Simulation summary

| crystal | symmetry | system | observed | theory | remark | result |
|---|---|---|---|---|---|---|
| AlZnRbP2 | P63mc | temperature: 300 | - | r²SCAN | - | phonon thermal conductivity κ_ph in the direction where it is highest, from the Boltzmann equation with r2SCAN at room temperature 7.37 W/mK; r2SCAN phonon thermal conductivity κ_ph in the direction of poorest heat conduction at room temperature 1.88 W/mK; lattice thermal conductivity anisotropy κ_max/κ_min at room temperature (r2SCAN) 3.9; κ_L (avg., isotopically pure, 300 K, r2SCAN-BTE) 5.62 W/mK; mode-averaged phonon linewidth normalized by frequency at room temperature with the r2SCAN meta-GGA 1.6 %; relative weight of four-phonon processes in the scattering of heat-conducting phonons at room temperature (r2SCAN Boltzmann transport) 10 % |
| BPS4 | I222 | - | - | r²SCAN | - | net spin moment 0.00 μB per atom |
| LiBaBr3 | Ama2 | - | - | r2SCAN, for one domain at 0 K | - | unsigned longitudinal piezoelectric modulus d in the c direction 25.2 pC/N |
| NiNb4P | P4/mcc | - | - | r2SCAN+rVV10 | - | net spin moment 0.00 μB per atom |
| Cs2LaAcO4 | P-3m1 | - | - | HSE06 | - | V/N 21.9 A^3/atom |
| CsIBr | I4/mmm | - | - | HSE06 | - | calculated lowest direct bandgap 2.83 eV |
| LaCa2SbO6 | Pc | - | - | r2SCAN, Reuss's bound at 300 K | - | bulk modulus (Reuss bound) at room temperature calculated with r²SCAN 128.3 GPa |
| Pd3Cs2S4 | Fmmm | - | - | r²SCAN | - | heat of formation -0.90 eV atom⁻¹ |
| BiPb2NaTe4 | P2/m | - | - | r²SCAN | - | high-frequency dielectric constant 25.02 |
| BeP2O6 | Aea2 | - | - | r2SCAN+rVV10 | without LO-TO splitting | ω_max(Γ) 1340 cm^-1 |
| Sn4P3 | R-3m | - | - | PBEsol with the coupling to phonons | - | Sommerfeld coefficient 6.34 mJ/(mol K²) |
| Sn2Bi2Se5 | C2/m | - | - | r2SCAN+rVV10 | - | V/N 29.7 A^3/atom |
| TlNb3S6 | P-62m | - | - | r²SCAN | - | minimum ħω_p over polarizations 0.23 eV; solar absorptivity of a planar surface 71 %; visible light transmission (VLT) at 200 nm film thickness 14 %; intermediate principal plasma energy normalized to the largest 1; reflectance (555 nm) 30 %; LSPR quality factor −ε′/ε″ (λ = 555 nm) 0.00 |
| NbTl3S4 | I-43m | - | - | r²SCAN | - | net spin moment 0.00 μB per atom |
| ThOBr2 | P21/m | - | - | r²SCAN | - | high-frequency dielectric constant 3.81; lowest zone-centre optical mode frequency 60 cm^-1; highest zone-centre phonon wavenumber with the longitudinal-optical (LO) correction 578 cm^-1; average polar-mode frequency ⟨ω⟩ 106 cm^-1 |
| PdCs2Cl2F3 | I4/mmm | - | - | r²SCAN | - | net spin moment 0.00 μB per atom |
| Y2CaPPo2 | P-3m1 | - | - | r2SCAN+rVV10 | - | V/N 28.7 A^3/atom |
| LuIrAl | Pnma | - | - | r²SCAN | - | solar absorptivity of a planar surface 42 %; LSPR quality factor −ε′/ε″ (λ = 633 nm) 0.11; reflectance (633 nm) 55 %; visible light transmission (VLT) at 10 nm film thickness 29 % |
| AcPdAu | P63/mmc | - | - | r²SCAN | - | electron-phonon resistivity at 300 K 30.5 μΩ·cm |
| Cs3BiCl6 | Fm-3m | - | - | r²SCAN | - | ε_∞ (r2SCAN) 2.67 |
| Hf2TlS | P-6m2 | - | - | anisotropic Eliashberg theory in PBEsol | - | superconducting critical temperature T_c (anisotropic Migdal–Eliashberg) 0.2 K |
| LiMgNiSb | F-43m | - | - | r²SCAN | - | calculated density 5.70 g/cm3; decomposition energy (negative if stable) 157 meV atom⁻¹; crystal binding energy relative to isolated atoms 2.99 eV atom⁻¹; DOS at the Fermi level 0.10 per eV per atom |
| Na3AcI6 | C2 | - | - | r2SCAN+rVV10 | - | calculated density 4.39 g/cm3; decomposition energy (negative if stable) 48 meV atom⁻¹; crystal binding energy relative to isolated atoms 3.17 eV atom⁻¹ |
| CuI | P-3m1 | - | CuI (γ, F-43m): hole mass 1.4 m_e | r2SCAN+rVV10 | - | largest principal effective mass of holes 2.99 mₑ; VB1–VB2 splitting at the VBM 0.00 eV; minimum energy separation to the next conduction band for states near the CBM 1.33 eV; closest approach in energy of the top valence band to the next lower band around the VBM 0.00 eV |